DFT results

Formula & Case & Functional & Remark & ⁷¹Ga C_Q [MHz] \\
\hline
low-density amorphous structure of InGaZnO$_{4}$ at 5.24 grams per cubic centimetre & Ga atom (bonded to 4 O; 2.78 Å from the defect) at an O vacancy (charge +2; the missing O was bonded to 1 In, 1 Ga and 1 Zn; nearest metals In at 2.3 Å, Zn at 2.4 Å, Ga at 2.8 Å, In at 3.1 Å and Ga at 3.4 Å) & LAK on r²SCAN geometries & such values missed their lab check; a learned potential made the glass & 25.3 \\